Calculated properties

Q: What does PET-MAD-S 1.6 (machine-learned potential) give for a neutral Ge monovacancy (V(Ge)) (site 6 of 7) in CGe7Si4 (Cm) (vs. pure elements, 36 atoms/cell)?
A: The formation energy is 3.23 eV.

Q: What does WC give for a neutral vanadium-on-I antisite defect (next to 1 Cd and 2 V) in a sheet of CdI4V (vs. pure elements, 36 atoms/cell) (remark: doubtful: it includes the strain energy of another functional's geometry)?
A: The formation energy is 5.44 eV.

Q: What does OFR2 give for neutral O in an interstitial position (O(i)) in GeNi5Pt3Si3 (Pm) (vs. pure elements, 24 atoms/cell) (remark: doubtful: it includes the strain energy of another functional's geometry)?
A: The formation energy is 0.69 eV.

Q: What does mBEEF give for a neutral S vacancy (next to 1 As and 2 In) in a sheet of InAsS3 (20-atom cell, from the pure elements) (remark: doubtful: it includes the strain energy of another functional's geometry)?
A: The formation energy is 1.39 eV.

Q: What does DFT (r2SCAN) give for a neutral Ti monovacancy (V(Ti)) (site 2 of 2) in N6NbTi4Zr (P2/m) (vs. pure elements, 24 atoms/cell) (remark: doubtful)?
A: The formation energy is 2.58 eV.

Q: What does DFT (PBEsol) give for a neutral Al interstitial in CaPd4Al6 (P-6m2) (33-atom cell, from the pure elements)?
A: The formation energy is 1.23 eV.

Q: What does DFT (r2SCAN) give for a neutral Hf-on-Ta antisite in HfZr2TaN4 (P-6m2) (32-atom cell, from the pure elements) (remark: doubtful)?
A: The formation energy is -1.38 eV.

Q: What does SCAN+rVV10 give for a neutral Ag vacancy in SrPdAg4 (F-43m) (24-atom cell, from the pure elements) (remark: doubtful: it includes the strain energy of another functional's geometry)?
A: The formation energy is 0.78 eV.

Task: estimate the r2SCAN+SOC result for a neutral Pd-on-Ag antisite (site 3 of 3) in Pd3Ag5 (Cmmm) (32-atom cell, Ag-rich) (remark: doubtful: it includes the strain energy of another functional's geometry).
Answer: formation energy 0.21 eV

Task: estimate the DFT-LDA result for a neutral Zr monovacancy (V(Zr)) (next to 7 Cu) in CoCu3Zr4 (Pmm2) (vs. pure elements, 32 atoms/cell) (remark: doubtful: it includes the strain energy of another functional's geometry).
Answer: formation energy 3.44 eV

Task: estimate the DFT (PBEsol) result for a neutral Mo monovacancy (V(Mo)) (site 1 of 2) in a sheet of MoReS4 (vs. pure elements, 36 atoms/cell) (remark: doubtful: a missing or small moment may come from starting with too little spin, or none).
Answer: formation energy 4.67 eV

Q: What does DFT-LDA give for a neutral Cl-on-Br antisite in Li4Cl3Br (Pm-3m) (32-atom cell, from the pure elements)?
A: The formation energy is -0.53 eV.

Q: What does MACE-MPA-0 (machine-learned potential) give for a neutral In-on-Ga antisite defect (In(Ga)) (site 3 of 3) in AlGa3InN5 (R3m) (vs. pure elements, 40 atoms/cell)?
A: The formation energy is 1.50 eV.

Task: estimate the PET-OMat-S (machine-learned potential) result for a neutral Ga interstitial (Ga(i)) in Cr3GaSe8Ti (R3m) (vs. pure elements, 26 atoms/cell).
Answer: formation energy 0.88 eV

Task: estimate the hybrid DFT (HSE06) result for a neutral Mo monovacancy (V(Mo)) (next to 12 Al) in Al9Mo2Pt (R3) (vs. pure elements, 48 atoms/cell) (remark: doubtful: it includes the strain energy of another functional's geometry).
Answer: formation energy 3.68 eV

Task: estimate the DFT (r2SCAN) result for a neutral O vacancy in FeCuO3 (R-3) (40-atom cell, from the pure elements) (remark: not the ground state).
Answer: formation energy 2.22 eV